Calculated properties

GaPdCr₆ (#200) / LAK (remark: doubtful: a missing or small moment may come from starting with too little spin, or none) / density of states within about 0.2 eV of the Fermi level 0.947 states/eV per atom
W₃Zr₂Nb₃ (#71), shear strain of +1.2% between the [100] and [001] directions / DFT (r2SCAN) / density of states within about 0.2 eV of the Fermi level 1.000 states/eV per atom / energy relative to the unstrained cell 0.407 meV/atom / shear stress 0.621 GPa